DFT results

Calculations on FeNi5Ga2 (P4/mmm) with r²SCAN yield a density of 8.98 g/cm³, an energy above competing phases of 18 meV/atom, a cohesive energy of 4.46 eV/atom and a states at Fermi level of 0.49 per eV per atom.
Calculations on Rb2BiInS4 (P2/c) with r²SCAN+rVV10 yield a density of 4.83 g/cm³, an energy above competing phases of 37 meV/atom and a cohesive energy of 3.41 eV/atom.
With r²SCAN, we obtain for Nb2Ga5Ge (P-4m2) a density of 7.96 g/cm³, an energy above competing phases of 95 meV/atom, a cohesive energy of 4.10 eV/atom and a states at Fermi level of 0.50 per eV per atom.
Calculations on CaTi2Nb4N10 (P2_1/m) with r²SCAN yield a density of 5.22 g/cm³, an energy above competing phases of 42 meV/atom and a cohesive energy of 6.28 eV/atom.
With r²SCAN+rVV10, we obtain for (CO2)5(BCl3) (P1) a density of 1.65 g/cm³, an energy above competing phases of 23 meV/atom and a cohesive energy of 5.38 eV/atom.
Calculations on Bi2Mg15Te12 (R-3) with r²SCAN+rVV10 yield a density of 4.07 g/cm³, an energy above competing phases of 110 meV/atom and a cohesive energy of 2.95 eV/atom.
Calculations on IrInSn (F-43m) with r²SCAN+rVV10 yield a density of 11.17 g/cm³, an energy above competing phases of 43 meV/atom, a cohesive energy of 4.81 eV/atom and a states at Fermi level of 0.49 per eV per atom.
With r²SCAN+rVV10, we obtain for Ca3Mg2RuO3 (P4/mmm) a density of 4.00 g/cm³, a cohesive energy of 4.95 eV/atom and a states at Fermi level of 0.27 per eV per atom.
Calculations on Ru3Nb5O16 (P-42_1m) with r²SCAN yield a density of 6.24 g/cm³, a cohesive energy of 6.36 eV/atom and a states at Fermi level of 0.213 per eV per atom.
Calculations on Cd2In2Se5 (C2) with r²SCAN+rVV10 yield a density of 5.50 g/cm³, an energy above competing phases of 14 meV/atom and a cohesive energy of 3.09 eV/atom.
With r²SCAN+rVV10, we obtain for hexagonal LaBr3 a density of 5.08 g/cm³ and a cohesive energy of 4.47 eV/atom. As measured, LaBr3 (P63/m) has a density of 5.06 g/cm³ and a cohesive energy of 4.32 eV per atom (heats of formation).
Calculations on La16TbIr15O48 (P-1) with r²SCAN yield a density of 9.72 g/cm³ and an energy above competing phases of 80 meV/atom.